Computed values

Formula	Space group	Case	Theory	Remark	Isotropic hfcc a(³¹P) [MHz]	³¹P anisotropic hyperfine coupling constant b (A∥ = a + 2b) [MHz]
zinc-blende GaP	F-43m	O on P's site next to S on P's site, charge +1, spin 1/2, about Cs symmetry, nucleus: P with 4 Ga at 2.35 to 2.37 Å, 2.37 Å from the atom with the most spin, mean of 2 alike	DD-PBE0 on HSE06 geometries	this charge is never the stable one; the isotropic part lacks core polarization	118	25.7